Within PBEsol, a (11-20) film of BaAlSnH (around 11 Å in thickness, indices relative to the ordered structure's axes) is found to have an electron affinity χ of 3.57 eV.
A (11$\bar{2}$0) slab of KHS (potassium hydrogen sulfide) [R3m] (4.9-Å-thick slab) was studied in LDA, where its electron affinity χ equals 2.19 eV.